First-principles data

Crystal, Symmetry, Case, Functional, Result
Y6CSe3S2, C2/m, -, HSE06, density of states within about 0.4 eV of the Fermi level 0.295 states/eV per atom
orthorhombic NaCoF3(110) surface, Cmcm, slab thickness = 8.5 Å, HSE06, surface energy 0.62 J/m2